First-principles data

Task: estimate the r²SCAN result for an O atom (bonded to 3 In; 2.90 Å from the defect) at an O vacancy (charge +2; the missing O was bonded to 3 In and 1 Ga; nearest metals Ga at 2.1 Å, In at 2.3 Å, In at 2.6 Å, In at 2.6 Å and Ga at 3.3 Å) in reduced-density amorphous InGaZnO4 (ρ = 5.53 g cm⁻³) (remark: not checked against measurements; a learned potential made the glass; includes a lasting rearrangement of the glass; without the cell's charged background, about 0.2 eV higher per unit of positive charge; with the core hole its sign may differ).
Answer: O 1s binding energy shift without final-state effects, relative to the O average in the defect-free film 0.22 eV and initial-state chemical shift of the O 1s XPS binding energy from the same atom's defect-free value 0.47 eV